DFT results

rutile VO2 in P42/mnm, (001) surface, 7.1 Å film / PET-OMat-S (machine-learned potential) / surface formation energy 1.52 J/m2
orthorhombic tridymite (SiO2) in C222_1, (110) face, thickness t = 4.4 Å / SevenNet-0+D3(BJ) (machine-learned potential) / surface formation energy 0.66 J/m2; vs measured: SiO2 (phase not stated): mean surface energy = 0.307 J/m² (silica)
ullmannite-type PdSbTe, (001) face, thickness t = 13.3 Å / LDA (remark: doubtful: it includes the strain energy of another functional's geometry) / surface formation energy 0.72 J/m2
MgCuP in Pnma, (100) surface, 6.5 Å film / PET-OMat-S (machine-learned potential) / surface formation energy 0.80 J/m2
HfNbC2 in P4/mmm, (110) surface, 9.1 Å film / PBE / surface formation energy 1.45 J/m2
rock-salt KF, (001) face, thickness t = 10.8 Å / PBE+D3 / surface formation energy 0.33 J/m2
orthorhombic In3PAs2 in Imm2, (010) face, thickness t = 12.7 Å / PET-OMAD-S (machine-learned potential) / surface formation energy 0.53 J/m2
L1₁-ordered PtCu, (10-10) face, thickness t = 6.3 Å / LDA (remark: doubtful: it includes the strain energy of another functional's geometry) / surface formation energy 2.64 J/m2
L12 PdAu3 in Pm-3m, (111) face, thickness t = 9.5 Å / vdW-DF2 (remark: doubtful: the reference from which the result counts may be unsound) / surface formation energy 0.89 J/m2
tetragonal ordered In0.2Ga0.8 in P4/nbm, (100) face, thickness t = 11.4 Å / PBE (remark: doubtful: it includes the strain energy of another functional's geometry) / surface formation energy 0.52 J/m2
TiGeSi in C2/c, (001) surface, 10.8 Å film / PBEsol / surface formation energy 1.91 J/m2
Ta2NbCN2 in Amm2, (010) surface, 4.6 Å film / PET-MAD-S 1.6 (machine-learned potential) / surface formation energy 3.22 J/m2